Formula, Symmetry, Theory, P-type doping limit above the valence-band top [eV]
triclinic Er6PtI10, P-1, "the study of doping limits (r2SCAN+rVV10, against HSE06's band edges)", -0.54